First-principles data

With GW (G₀W₀@HSE06), we obtain for cubic aluminium niobate (space group F-43m, cubic) (in the unit cell of AlVO4) a calculated VBM–CBM gap of 7.83 eV.

Calculations on Li2H4O2BrI (space group Pmm2) (-0.5% uniaxial strain along [001]) with DD-RSH-CAM yield a calculated VBM–CBM gap of 6.52 eV.

With B3PW91, we obtain for orthorhombic AgCu2PS4 (space group Pmn2_1, orthorhombic) ((001) in-plane biaxial strain of -0.8%) a calculated VBM–CBM gap of 2.79 eV.

With mBEEF, we obtain for beta1-Cu3Al (+2% axial strain along [001] at fixed cross-section) a calculated VBM–CBM gap of 0.00 eV.

With r²SCAN, we obtain for tetragonal Hg4ZnS5 (space group I-4m2, tetragonal) a calculated VBM–CBM gap of 0.16 eV.

With PBE0, we obtain for tetragonal Ca4SSe2Te (space group P-4m2, tetragonal) a calculated VBM–CBM gap of 4.31 eV.

With HSE06, we obtain for trigonal GeSi2 (space group P-3m1, trigonal) (+1% biaxial strain parallel to (0001), zero out-of-plane strain) a calculated VBM–CBM gap of 1.09 eV.

With r²SCAN, we obtain for Tl4SbBi3 (space group P-43m) (on the lattice of In4SbBi3) a calculated VBM–CBM gap of 0.00 eV.

Calculations on orthorhombic YLu3Zr2P6 (space group Amm2, orthorhombic) ((010) in-plane biaxial strain of +0.75%) with HSE06 yield a calculated VBM–CBM gap of 0.00 eV.

With rev-vdW-DF2, we obtain for Pb2SnCl6 (space group R-3m) a calculated VBM–CBM gap of 2.18 eV.

Experiment gives unstrained Mo3Pt (A15, Pm-3n) a band gap of 0 eV (a metal, no gap). Calculations on Mo3Pt (space group Pm-3n) (on the lattice of Nb3Pt) with MS0 yield a calculated VBM–CBM gap of 0.00 eV.

As measured, PbCl2 (Pnma) has a band gap of 4.86 eV (orthorhombic, 5 K, from n=1 and n=2 excitons, assumed hydrogenic, exciton series). With DD-RSH-CAM, we obtain for cotunnite (PbCl2) (space group Pnma) a calculated VBM–CBM gap of 5.33 eV.